{"compound": "BaAuGe₃", "space_group": "I4mm, tetragonal", "method": "r2SCAN+SOC", "remark": "doubtful: it includes the strain energy of another functional's geometry", "enthalpy of formation [eV per atom]": -0.49}
{"compound": "Mg₂Cu₃In", "space_group": "Cmmm, orthorhombic", "method": "optB88-vdW", "remark": "doubtful: it includes the strain energy of another functional's geometry", "enthalpy of formation [eV per atom]": -0.08}
{"compound": "ordered Hf₀.₇₅Zr₀.₂₅C", "space_group": "Pmmm, orthorhombic", "method": "DFT-LDA", "enthalpy of formation [eV per atom]": -1.00}
{"compound": "Cu2AlInW4O16", "space_group": "C2", "method": "DFT (PBEsol)", "enthalpy of formation [eV per atom]": -1.98}
{"compound": "ordered Mg₀.₅Cd₀.₅Se", "space_group": "P-4m2, tetragonal", "method": "DFT (PBEsol)", "enthalpy of formation [eV per atom]": -0.89}
{"compound": "RbBeAs", "space_group": "P-6m2, hexagonal", "method": "DFT (PBEsol)", "enthalpy of formation [eV per atom]": -0.34}
{"compound": "Cd2Sn2SSe3", "space_group": "Pmm2", "method": "DFT (PBEsol)", "enthalpy of formation [eV per atom]": -0.45}
{"compound": "Li₅PS", "space_group": "P4/mmm, tetragonal", "method": "vdW-DF-cx", "enthalpy of formation [eV per atom]": -0.98}
{"compound": "CoNi₃Cu₂", "space_group": "P2/m, monoclinic", "method": "MACE-MPA-0 (machine-learned potential)", "enthalpy of formation [eV per atom]": 0.04}
{"compound": "AgNi2Co3", "space_group": "P4/mmm", "method": "vdW-DF-cx", "remark": "doubtful: it includes the strain energy of another functional's geometry", "enthalpy of formation [eV per atom]": 0.20}
{"compound": "SnZr3SeTe7", "space_group": "Pm", "method": "HSE06+D3(BJ)", "enthalpy of formation [eV per atom]": -0.85}
{"compound": "PdInSn", "space_group": "P6₃mc, hexagonal", "method": "r2SCAN+rVV10", "enthalpy of formation [eV per atom]": -0.33}